Computed values

[RPBE] CoRu (Pmma), (011) surface: E_surf = 2.19 J/m2
[r2SCAN+rVV10] GaV(P2O7)2 (No. 2): V/N = 12.2 Å^3/atom
[r2SCAN meta-GGA] ReAu3AlSi (No. 11): crystal density = 14.63 g/cm^3, ΔE vs. competing phases = 19 meV atom⁻¹, crystal binding energy relative to isolated atoms = 4.62 eV atom⁻¹, electronic density of states at the Fermi level N(EF) = 0.23 per eV per atom
[HSE06 hybrid DFT] Ba2BiI (C2/c): calculated energy gap = 1.26 eV
[r2SCAN meta-GGA] AcAl3 (No. 63): magnetic moment = 0.00 μ_B/atom
[r2SCAN meta-GGA] Ag17PdF9 (No. 156): crystal density = 8.82 g/cm^3, ΔE vs. competing phases = 12 meV atom⁻¹, crystal binding energy relative to isolated atoms = 3.07 eV atom⁻¹, electronic density of states at the Fermi level N(EF) = 0.13 per eV per atom
[r2SCAN meta-GGA] Li3As4O12 (No. 2): V/N = 9.8 Å^3/atom
[HSE06 hybrid DFT] Mg2AsN3 (No. 9): calculated energy gap = 3.85 eV
[r2SCAN+rVV10] CaMg4Se5 (No. 87): compression modulus = 64 GPa
[DD-r2SCANH with spin-orbit coupling] BiAl(AsO3)(BO3) (No. 1): calculated energy gap = 5.58 eV
[r2SCAN meta-GGA] Ti18O17N13 (No. 38): magnetic moment = 0.00 μ_B/atom
[HSE06 hybrid DFT] Li3Ga5N6 (R3m): magnetic moment = 0.00 μ_B/atom